Computed values

crystal  space group  case  functional  remark  EA [eV]
cubic SnCaSr  F-43m  (110) surface, 10.9 Å film  SCAN  -  2.7
orthorhombic SnCa2S4  Pbam  (100) surface, 10.6 Å film  r²SCAN+D3(BJ)  -  4.6
monoclinic ZnBeTe2  Cm  (010) surface, 10.3 Å film  PBEsol+D3(BJ)  -  3.2
rhombohedral HfLa2MgO6  R-3  (11-20) surface, 5.7 Å film  HSE06 hybrid DFT  -  1.5
Zr2VSe6  R-3  sheet, 1 layer  HISS  doubtful  5.3
geikielite (magnesium titanate)  R-3  (10-11) surface, 12.5 Å film  r2SCAN meta-GGA  -  2.7
Hf2PtSe3Te3  -  sheet  DFT (PBEsol)  doubtful  4.4
orthorhombic scandium tantalate (ScTaO4)  Pmn2_1  (100) surface, 5.9 Å film  HSE06 hybrid DFT  -  2.1
rhombohedral AcCsS2  R-3m  (11-20) surface, 4.4 Å film  r2SCAN meta-GGA  -  1.5
trigonal SnV2O6  P-31m  (11-20) surface, 7.3 Å film  DFT (PBEsol)  -  5.4
monoclinic NdSBr  P2_1/c  (010) surface, 10.5 Å film  DFT (PBEsol)  -  3.3
tetragonal SnAg2BeSe4  I-4  (100) surface, 5.9 Å film  DFT (PBEsol)  -  5.2
Zn3Sr2O5  -  film with its surfaces parallel to the (010) planes, about 8 Å thick (on the ordered crystal's own axes), with Cd for the outermost Zn  r2SCAN meta-GGA  -  2.8
YSI  Pmmn  sheet, 1 layer  HISS  -  3.5
tetragonal MoAl2O6  P4_2/mnm  (100) surface, 6.7 Å film  r2SCAN meta-GGA  -  6.6
CsAlTe2  C2/c  (100) surface, 11.1 Å film  DFT-LDA  -  3.0
tetragonal ordered Zr0.5Ti0.5O2  P-42_1m  (100) surface, 4.7 Å film  DFT (PBEsol)  -  4.1
monoclinic AuK5Cl4  C2/m  (010) surface, 8.9 Å film  HISS+SOC  -  1.3
orthorhombic CuGeO3  Pmma  sheet, 1 layer  LDA+U  not the ground state  6.2
monoclinic SnH2F2  P2_1  free-standing 2D crystal, 1 layer  rVV10  -  2.0
trigonal Al2B2P3As  P3m1  (11-20) surface, 3.5 Å film  DFT (PBEsol)  -  4.3
monoclinic Pb6Se5  C2/m  (010) surface, 12.6 Å film  r2SCAN meta-GGA  -  4.0
monoclinic BiTl5Se4  C2/m  (010) surface, 8.6 Å film  optB88-vdW  -  3.6
Rb2CdZn2O4  C2/m  (110) surface, 13.1 Å film  r2SCAN meta-GGA  -  2.1